Simulation summary

| Compound | Space group | System | Method | Remark | Base-10 logarithm of the number of vacancies per host atom needed to bind half of the oxygen atoms at 100 °C | Base-10 logarithm of the number of vacancies per host atom needed to bind half of the oxygen atoms at 400 °C | Base-10 logarithm of the number of vacancies per host atom needed to bind half of the oxygen atoms at 800 °C |
|---|---|---|---|---|---|---|---|
| hexagonal niobium disilicide | P6222, No. 180 | bound O–vacancy pair, with the vacancy on the Si site, | r2SCAN+rVV10 on rescaled r2SCAN geometries | not checked against measurements | -23.4 | -13.2 | -8.5 |